Calculated properties

compound  system  method  remark  co-adsorption energy of both molecules before reaction (negative if bound) [eV]  energy of the separated products relative to the separated reactants [eV]  energy of the adsorbed product state with respect to the separated reactants [eV]  desorption energy of the two gaseous products together [eV]
α-cristobalite SiO2(101) with 2.4 OSiMe3 and 2.4 OH per nm²  etch step (*O)Si(CH3)3 + HF(g) + H2O(g) → *OH + H2O(g) + SiF(CH3)3(g) (HF breaking the last Si-O back bond, with H2O as the proton's relay), 1.63 nm² cell  ωB97M-V//r²SCAN+rVV10  not checked against measurements  -1.33  -0.29  -1.18  0.90